Computed values

Crystal, Symmetry, Case, measured, Theory, Calculated lowest direct band-gap energy E_dir [eV]
In3AlGaAs5 (indium aluminum gallium arsenide), "Cm, #8", -0.5% [010] uniaxial strain, -, HSE06@PBE, 0.837
Ba3HfZr2O9, Cmmm, +1.5% biaxial strain in the (001) plane, -, PBEsol, 3.309
SnSi3O8, "P2/m, #10", +1.5% axial strain along [001] at fixed cross-section, -, PBEsol, 2.801
gamma-CuBr, "F-43m, #216", -1% (111) biaxial strain, "unstrained CuBr (cubic, F-43m): band gap = 2.94 eV (293 K)", GFN1-xTB (tight binding), 2.186
InSbSeTe2, -, "sheet, with the lattice vectors of BiSbSeTe2", -, PBEsol, 0.669
AuBr (gold bromide), -, sheet, -, PW91, 2.097
zinc-blende ZnO, -, -, band gap = 3.27 eV (zinc blende), r2SCAN, 1.117
ScN (scandium nitride), "P63/mmc, #194", -, "ScN (rock-salt, Fm-3m): smallest direct gap = 2.1 eV", HSE06, 2.240
CsKNiF6 (cesium potassium nickel fluoride), "F-43m, #216", with the lattice vectors of CsRbNiF6, -, PBE, 1.802
Zn6SSe5, "Cm, #8", -, -, PBE0, 3.057
Hf3SnO8 (hafnium tin oxide), "I-42m, #121", -, -, HSE06@PBE, 5.351
ZrTiCaSrO6, "F-43m, #216", with the lattice vectors of SrCaHfZrO6, -, HSE06, 3.732